First-principles data

At the evGW@r2SCAN level, Al4Si3GeO14 (space group R-3m) (in the Sc4Si3GeO14 lattice) shows an onset of strong absorption (10 per μm) of 6.431 eV, a reflectance at 589 nm of 8.079 %, a refractive index at 589 nm of 1.794, an extinction coefficient at 589 nm of 0.000, a refractive index at 193 nm of 2.121 and an extinction coefficient at 193 nm of 0.148.